Computed values

Formula; Symmetry; Case; measured; Theory; Result
Sr3MnNb2O9; P321, no. 150; gap: HSE06, wavelength: 589, thickness: 500; -; an independent-particle absorption spectrum (r2SCAN+U, shifted to HSE06's gap); "computed offset of the absorption edge above E_g 0.35 eV; optical constant n at 589 nm 2.17; refractive-index anisotropy at 589 nm 0.032"
beta-AgBiSe2; -; -; AgBiSe2 (P-3m1): formation enthalpy = -94.1 kJ/mol (298 K, EMF); r2SCAN+rVV10; formation energy from the elements -0.33 eV atom⁻¹